Computed values

formula, symmetry, functional, result
Co2Sn3, P63/mmc, r²SCAN, formation energy 0.1 eV/atom
tetragonal AlKSiS4, I-4, r2SCAN+rVV10, nearest neighbours (Si–S) 2.14 Å; nearest neighbours (Al–S) 2.26 Å; nearest neighbours (K–S) 3.00 Å